lutetium zinc zirconium oxide (Lu2ZnZrO6) (P-4m2, tetragonal) by HSE06 => ΔHf -3.1 eV/atom